At the r2SCAN level, the (10-10) surface of ScGaN2 [#166] (slab thickness = 3.6 Å) shows an ionisation energy of 4.4 eV.
At the PBEsol level, the (0 0 1) surface of ZnSb2 [#14] (slab thickness = 4.3 Å) shows an ionisation energy of 4.9 eV.
According to HSE06, the (010) surface of BaCaO2 [Pnma] (7.3 Å film) has an ionisation energy of 3.6 eV.
At the PBEsol level, the (11-20) surface of NaGaSi [#194] (slab thickness = 4.1 Å) shows an ionisation energy of 3.3 eV.